[MACE-MPA-0 (machine-learned potential)] LaCu4In (space group F-43m): mean atomic volume = 17.0 A^3/atom
[HSE06] Ge11Si5 (space group P3m1): calculated E_gap = 0.65 eV
[PBEsol] Ga2AlP2As (space group P-3m1): minimum optical phonon frequency ω_min at the Γ point (imaginary modes negative) = 67.95 1/cm, phonon resistivity ρph perpendicular to c at T = 300 K = 36.59 μΩ·cm, phonon contribution to the c-axis resistivity at 300 K = 36.02 μΩ·cm, total EPC strength λ = 1.103, electronic MFP λe (T = 300 K) = 3.407 nm
[LDA] MgVGe (space group P4/nmm), at p = 2 GPa: calculated E_gap = 0.00 eV
[r2SCAN] PdPbCl6 (space group R-3m) (remark: doubtful): orientationally averaged effective hole mass (harmonic average) = 3.825 m0
[PBEsol] RbVCl6 (space group F-43m): ΔHf = -1.30 eV per atom
[PBEsol] Sn2Pb3Se2Te3 (space group R3m), uniaxial strain ε = -0.8% along [1-100] (remark: without LO-TO splitting): highest Γ-point phonon frequency = 142 1/cm
[HSE06] SrPt3P (space group P4mm): minimum optical phonon frequency ω_min at the Γ point (imaginary modes negative) = 79.60 1/cm